First-principles data

compound & space group & method & shear modulus (Hill average) [GPa] & Young's modulus (Hill average) [GPa] & Poisson's ratio (Hill average) & longitudinal speed of sound in a polycrystal [km/s] & transverse speed of sound in a polycrystal [km/s] & elastic Debye temperature [K] \\
\hline
NiBiSe & Pmn21, orthorhombic & SevenNet-0 (machine-learned potential) & 15.49 & 43.68 & 0.410 & 3.324 & 1.298 & 159.1 \\